Simulation summary

| compound | space group | theory | remark | Ba3Y4O9–Ba3La4O9 mixing energy (R3 endmembers as reference) [meV per atom] |
|---|---|---|---|---|
| YLa3Ba3O9 | R3 | mBEEF | doubtful: it includes the strain energy of another functional's geometry | 17.08 |